First-principles data

Compound, Space group, Functional, Result
CoRh9Ir2, P4/mmm, DFT (r2SCAN), average partial charge on cobalt by Bader partitioning 0.48 e; average partial charge on rhodium by Bader partitioning -0.02 e; average partial charge on iridium by Bader partitioning -0.16 e
Sn4O(PO4)2, P21/c, DFT (r2SCAN), shortest P–O bond length 1.51 Å; shortest Sn–O bond length 2.12 Å